First-principles data

DFT-HSE06 gives the V_Ge–Bi_Ge complex in diamond-cubic Ge (at the measured lattice, charge 0, spin 1/2, about Cs symmetry, nucleus: Ge with 4 Ge at 2.44 to 2.46 Å, 4.18 Å from the atom with the most spin, mean of 2 alike) (remark: probably depends on the cell's size; sensitive to the k-mesh; rough, as it's sensitive to the k-mesh; the isotropic part lacks core polarization) a principal ⁷³Ge hyperfine value (smallest in size) of -2.89 MHz, a principal ⁷³Ge hyperfine value (middle in size) of -2.95 MHz and a principal ⁷³Ge hyperfine value (largest in size) of -6.70 MHz.